Computed values

compound  symmetry  method  B0 [GPa]
LaY₅W₄Sb₂O₂₄  P2  r2SCAN  122
Pt₃Ag intermetallic  R3̄m  r2SCAN  221
CaZr20Nb6N27  R-3m  r2SCAN  261
Hf₂Be₂PbTe₂ (hafnium beryllium lead telluride)  Cmmm  r2SCAN+rVV10  67